Within r2SCAN+rVV10, KThCl5 (potassium thorium chloride) (#15) is found to have an electron effective mass for density of states calculations of 18 m0, a conduction-band effective DOS at 300 K of 1.9e+21 cm⁻³, a splitting between the lowest and second-lowest conduction bands of 0.00 eV, an effective hole mass of 10 m0, a mh* (DOS) of 14 m0 and an effective density of states at the valence band edge at 300 K of 1.3e+21 cm⁻³. Within r2SCAN meta-GGA, CaPdAs (calcium palladium arsenide) (#62) is found to have an electron effective mass for density of states calculations of 1.7 m0, a conduction-band effective DOS at 300 K of 5.8e+19 cm⁻³, a splitting between the lowest and second-lowest conduction bands of 0.00 eV, an effective hole mass of 0.58 m0, a mh* (DOS) of 3.0 m0 and an effective density of states at the valence band edge at 300 K of 1.3e+20 cm⁻³. KGe3As3 (#62) was studied in r2SCAN+rVV10, where its electron effective mass for density of states calculations equals 0.97 m0, its conduction-band effective DOS at 300 K equals 2.4e+19 cm⁻³, its splitting between the lowest and second-lowest conduction bands equals 0.00 eV, its effective hole mass equals 0.71 m0, its mh* (DOS) equals 1.1 m0 and its effective density of states at the valence band edge at 300 K equals 2.9e+19 cm⁻³. Within r2SCAN meta-GGA, yttrium borate (YBO3) (#63) is found to have an electron effective mass for density of states calculations of 4.1 m0, a conduction-band effective DOS at 300 K of 2.1e+20 cm⁻³, a splitting between the lowest and second-lowest conduction bands of 0.10 eV, an effective hole mass of 2.4 m0, a mh* (DOS) of 5.7 m0 and an effective density of states at the valence band edge at 300 K of 3.4e+20 cm⁻³.